Simulation summary

Crystal  Functional  net magnetic moment μ [μ_B/atom]
double perovskite CoO<sub>6</sub>RuY<sub>2</sub>  r2SCAN+U  0.0